Computed values

[DFT (PBEsol)] Ir3CoSb4Se4 (R3) (remark: without LO-TO splitting): highest optical phonon frequency at Γ = 259 cm-1
[HSE06 hybrid DFT] CuNa2RbS2 (I4/mmm): theoretical band gap E_g = 3.02 eV